With RPBE on r²SCAN+rVV10 geometries, we obtain for a shorted capacitor of wurtzite AlN (0001) between Ti-ended TiN(111) electrodes (8 cation planes thick, rock-salt TiN strained to fit the film, abrupt single-domain model, with 2/3 N added for each outermost cation at its top interface, polarized toward the top interface) (remark: not checked against measurements; includes any change in the interface's reconstruction) an energy change on adding nitrogen to the stoichiometric interface from N₂ at 0 K, no correction applied of -1.96 eV per N added.